Calculated properties

TiV2SiC4 (space group Pmm2)
functional: DFT (LDA)
ΔHf: 0.09 eV atom⁻¹

Ag1 Cd1 Ti4 (space group P4/mmm, no. 123)
functional: MACE-MPA-0 (machine-learned potential)
Voigt–Reuss–Hill shear modulus: 38.77 GPa
E_VRH: 103.8 GPa
elastic constant C11: 193.7 GPa
elastic constant C12: 46.49 GPa
elastic constant C13: 87.16 GPa
elastic constant C33: 138.0 GPa